First-principles data

Formula, Space group, Functional, Result, observed
orthorhombic CuS3V, Pnma, r2SCAN, density 3.88 g/cm3; E_hull (compound itself excluded from the hull) 81 meV/atom; cohesive energy Ec 4.21 eV per atom, -
orthorhombic B2ThV, Pnma, r2SCAN, density 8.95 g/cm3; E_hull (compound itself excluded from the hull) 268 meV/atom; cohesive energy Ec 6.14 eV per atom; DOS at the Fermi level 0.27 per eV per atom, -
hexagonal LuO2Rb, P63/mmc, r2SCAN, density 7.49 g/cm3; E_hull (compound itself excluded from the hull) -101 meV/atom; cohesive energy Ec 5.64 eV per atom, LuO2Rb (R-3m): density = 7.6 g/cm³
CsHf11Bi3, P-3m1, r2SCAN, density 11.15 g/cm3; E_hull (compound itself excluded from the hull) 2 meV/atom; cohesive energy Ec 5.33 eV per atom; DOS at the Fermi level 0.54 per eV per atom, -
K7Mo3O13, P1, r²SCAN+U, density 2.95 g/cm3; E_hull (compound itself excluded from the hull) 46 meV/atom, -
orthorhombic HPd8Sn16, Immm, r2SCAN, density 8.29 g/cm3; cohesive energy Ec 3.76 eV per atom; DOS at the Fermi level 0.31 per eV per atom, -
Ba9Pd6O2, R3, r2SCAN, density 6.14 g/cm3; E_hull (compound itself excluded from the hull) 45 meV/atom; cohesive energy Ec 3.89 eV per atom; DOS at the Fermi level 0.32 per eV per atom, -
orthorhombic BaF2, Pnma, r2SCAN, density 5.43 g/cm3; E_hull (compound itself excluded from the hull) 20 meV/atom; cohesive energy Ec 5.43 eV per atom, density = 5.409 g/cm³ (orthorhombic); BaF2 (Fm-3m): cohesive energy = 367.4 kcal/mol